First-principles data

The reaction B-O + HCl → B-Cl + H-O of one molecule with one B-O bond in borosilicate glass with an atomic ratio B:Si = 4:15 (modeled as Si30B8O72) (one bond selected for low E_product, r = 1.37 Å, θ(B–O–B) = 130°, nearest neighbors of attacked B: 3 O, of leaving O: 2 B) was studied in r²SCAN+rVV10 (remark: barely checked against measurements; the glass is a bond-switching model; probably about 0.2 eV too low, to judge by coupled cluster on molecules), where its ΔE‡ (relative to the separated gas molecule and glass) equals 0.56 eV and its activation barrier ΔE‡ referenced to the molecule's most stable precursor state at the bond equals 0.99 eV.
The reaction Si-O + HBr → Si-Br + H-O of one molecule with one Si-O bond in a-SiOCN containing 11 at.% H (Si40O40N18C10H14 cell) (lowest-lying among such bonds considered) was studied in PBE0-D3(BJ) on r²SCAN+rVV10 geometries (remark: barely checked against measurements; the glass is a bond-switching model; probably about 0.2 eV too low, to judge by coupled cluster on molecules), where its ΔE‡ (relative to the separated gas molecule and glass) equals 0.28 eV.
The reaction Si-C + HBr → Si-Br + H-C of one molecule with one Si-C bond in a-SiC:H with 42 at.% H (modeled as Si40C44H60) (low-product bond of 1.89 Å, the attacked Si in 4-fold C coordination, the leaving C linked to 1 H and 3 Si at 84°, 113° and 116° to the bond) was studied in rev-vdW-DF2 on r²SCAN+rVV10 geometries (remark: barely checked against measurements; the glass is a bond-switching model; probably about 0.2 eV too low, to judge by coupled cluster on molecules), where its ΔE‡ (relative to the separated gas molecule and glass) equals 1.59 eV and its activation barrier ΔE‡ referenced to the molecule's most stable precursor state at the bond equals 1.26 eV.
The etch step (*NH)2(*O)Si(OH) + HF(g) + NH3(g) → (*NH)(*O)SiF(OH) + *NH2 + NH3(g) (HF breaking the Si-N back bond, with NH3 as the proton's relay) on amorphous Si2N2O with 1.7 NH2, 3.4 OH and 3.4 NH per nm² (at the Si that starts bonded to O at 1.62, O at 1.66, N at 1.70 and N at 1.73 Å, whose 1.73 Å bond breaks, 1.18 nm² cell) was studied in rev-vdW-DF2//r²SCAN+rVV10 (remark: r2SCAN+rVV10 missed its lab check on barriers; a higher saddle may lie on the way; its edge-sharing tetrahedra may be unusually reactive; one patch of a glass that a learned potential made; one site of one small amorphous model; the surface is metastable, as it has a lower form), where its TS energy relative to isolated reactants equals -0.60 eV and its reverse barrier from the adsorbed products equals 0.64 eV.
Within rev-vdW-DF2 on r²SCAN+rVV10 geometries, the reaction Ga-O + NH3 → Ga-NH2 + H-O of one molecule with one Ga-O bond in amorphous InGaZnO4 network (for cleavage of an individual 2 Å Ga–O bond chosen for a low-lying transition state, target Ga bearing 5 O, departing O shared by 2 Ga and 2 In at 93°, 100° and 121° to that bond) (remark: barely checked against measurements; a learned potential made the glass; other bonds change too; probably about 0.2 eV too low, to judge by coupled cluster on molecules; the search is unsure in glasses with a metal; the attacked bond doesn't fully break) is found to have a ΔE‡ (relative to the separated gas molecule and glass) of 0.50 eV.
The reaction Si-O + HBr → Si-Br + H-O of one molecule with one Si-O bond in a-SiOₓ (x = 1.75, Si40O70 model) (lowest-lying among such bonds considered) was studied in PBE0-D3(BJ) on r²SCAN+rVV10 geometries (remark: barely checked against measurements; the glass is a bond-switching model; probably about 0.2 eV too low, to judge by coupled cluster on molecules), where its ΔE‡ (relative to the separated gas molecule and glass) equals 0.28 eV.
Within PBE0-D3(BJ) on r²SCAN+rVV10 geometries, the reaction Si-H + H2S → Si-SH + H2 of one molecule with one Si-H bond in amorphous H12Si108 (a-Si:H, 10 at.% H) (at one typical 1.49 Å bond, attacked Si bonded to 1 H and 3 Si, leaving H bonded to 1 Si) (remark: barely checked against measurements; a learned potential made the glass; other bonds change too; some cells of the glass have a lower form; probably about 0.2 eV too low, to judge by coupled cluster on molecules) is found to have a ΔE‡ (relative to the separated gas molecule and glass) of 1.72 eV.
The reaction Si-O + HF → Si-F + H-O of one molecule with one Si-O bond in amorphous Y2Si2O7 network (average of 2 typical bonds) was studied in PBE0-D3(BJ) on r²SCAN+rVV10 geometries (remark: barely checked against measurements; a learned potential made the glass; probably about 0.2 eV too low, to judge by coupled cluster on molecules; the search is unsure in glasses with a metal; many such bonds gave no path; at some sites a higher saddle may lie on the way; at some sites the H passes by way of another atom), where its ΔE‡ (relative to the separated gas molecule and glass) equals 1.41 eV.
Within PBE0-D3(BJ) on r²SCAN+rVV10 geometries, the reaction Si-O + H2 → Si-H + H-O of one molecule with one Si-O bond in a-SiO2 (normal density, bond-switching model) (for cleavage of one 1.64 Å bond selected for a low transition-state energy, where the attacked Si has 4 O neighbors and the departing O has 2 Si neighbors, with an Si–O–Si angle of 129°) (remark: barely checked against measurements; the glass is a bond-switching model; probably about 0.2 eV too low, to judge by coupled cluster on molecules) is found to have a ΔE‡ (relative to the separated gas molecule and glass) of 1.94 eV and an activation barrier ΔE‡ referenced to the molecule's most stable precursor state at the bond of 2.07 eV.
The reaction Se-Se + HBr → Se-Br + H-Se of one molecule with one Se-Se bond in amorphous GeSe2 network (at one 2.34 Å bond picked for a low transition state and for a low product, with the attacked Se bonded to 1 Se and 1 Ge, and the leaving Se to 1 Se and 1 Ge at an angle of 101° to the bond) was studied in PBE0-D3(BJ) on r²SCAN+rVV10 geometries (remark: barely checked against measurements; a learned potential made the glass; other bonds change too; probably about 0.2 eV too low, to judge by coupled cluster on molecules; the highest of 2 saddles; counted from a lower form of the glass), where its ΔE‡ (relative to the separated gas molecule and glass) equals 0.71 eV.
The reaction As-As + HCl → As-Cl + H-As of one molecule with one As-As bond in amorphous As2Se3 (at one 2.48 Å bond picked as typical, with the attacked As bonded to 2 Se and 1 As, and the leaving As to 2 Se and 1 As at angles of 97° and 102° to the bond) was studied in PBE0-D3(BJ) on r²SCAN+rVV10 geometries (remark: barely checked against measurements; a learned potential made the glass; probably about 0.2 eV too low, to judge by coupled cluster on molecules; the attacked bond doesn't fully break), where its ΔE‡ (relative to the separated gas molecule and glass) equals 1.27 eV and its activation barrier ΔE‡ referenced to the molecule's most stable precursor state at the bond equals 1.52 eV.
The reaction Si-H + H2 → Si-H + H2 of one molecule with one Si-H bond in amorphous hydrogenated silicon carbonitride (a-SiCN:H) containing 21 at.% hydrogen (Si46N32C26H28 model) (average of 3 typical bonds) was studied in PBE0-D3(BJ) on r²SCAN+rVV10 geometries (remark: barely checked against measurements; the glass is a bond-switching model; this glass's gap and easiest reactions may be those of defects; probably about 0.2 eV too low, to judge by coupled cluster on molecules), where its ΔE‡ (relative to the separated gas molecule and glass) equals 2.49 eV and its activation barrier ΔE‡ referenced to the molecule's most stable precursor state at the bond equals 2.51 eV.